Calculated properties

MoNiAl2 [Fm-3m], +3% biaxial strain in the (001) plane, other dimensions held | HSE06 (remark: doubtful) | E_strain: 26.73 meV/atom
β-Ga2O3 [C2/m], +1% uniaxial strain along [010] | r²SCAN | E_strain: 0.902 meV/atom | uniaxial stress (tension positive): 2.739 GPa
KAsF6 [R-3], -1.5% uniaxial strain along [0001] | PET-OMat-S (machine-learned potential) | E_strain: 0.326 meV/atom | uniaxial stress (tension positive): -0.470 GPa
B4PAsSb2 [Amm2, #38], (010) plane strained biaxially by +0.75% | r²SCAN | E_strain: 1.650 meV/atom | mean in-plane stress σ_∥ (positive = tensile): 2.356 GPa
anatase-type zirconium(IV) oxide [I4_1/amd, #141], (110) plane strained biaxially by +2.4% | r²SCAN | E_strain: 8.777 meV/atom | mean in-plane stress σ_∥ (positive = tensile): 4.185 GPa
NaAgF2 [P2_1/m, #11], under uniaxial strain of +2% in the [100] direction, other dimensions fixed | r²SCAN+D3(BJ) | E_strain: 1.703 meV/atom | uniaxial stress (tension positive): 2.006 GPa
ScIn2AlN4 [R3m, #160], ε_biax = +2% in the (0001) plane, all other strains zero | r²SCAN | E_strain: 13.58 meV/atom | mean in-plane stress σ_∥ (positive = tensile): 9.656 GPa
GaAl2As3 [I-4m2, #119], under uniaxial strain of +2% in the [001] direction, other dimensions fixed | GGA-PBEsol | E_strain: 2.984 meV/atom | uniaxial stress (tension positive): 2.122 GPa
Sc2InAlN4 [Cmmm, #65], (100) plane strained biaxially by -2% | SevenNet-0 (machine-learned potential) | E_strain: 12.25 meV/atom | mean in-plane stress σ_∥ (positive = tensile): -9.143 GPa
ZrGeO4 (zirconium orthogermanate) [I4_1/amd, #141], (001) plane strained biaxially by -1% | PET-MAD-S 1.6 (machine-learned potential) | E_strain: 2.655 meV/atom | mean in-plane stress σ_∥ (positive = tensile): -3.672 GPa
Sr5MgS6 [C2/m, #12], [010] axis strained uniaxially by -1.2% | r²SCAN | E_strain: 0.935 meV/atom | uniaxial stress (tension positive): -0.970 GPa
O3-NaCoO2 [R-3m], +2% biaxial strain in the (0001) plane, other dimensions held | LDA | E_strain: 10.01 meV/atom | mean in-plane stress σ_∥ (positive = tensile): 8.632 GPa
gamma-trigermanium tetranitride, [001] axis strained uniaxially by +1% | GGA-PBEsol | E_strain: 0.867 meV/atom | uniaxial stress (tension positive): 2.792 GPa
wurtzite InN [P63mc], +1.5% shear strain between [1-100] and [0001] | GGA-PBEsol | E_strain: 0.508 meV/atom | shear stress: 0.702 GPa
TiTa4 [R-3m], -3.6% biaxial strain in the (0001) plane | EAM (force field) | E_strain: 45.62 meV/atom | mean in-plane stress σ_∥ (positive = tensile): -11.47 GPa
Ag2HgSnS4 [I-42m, #121], [001] axis strained uniaxially by +1% | r²SCAN | E_strain: 0.203 meV/atom | uniaxial stress (tension positive): 0.268 GPa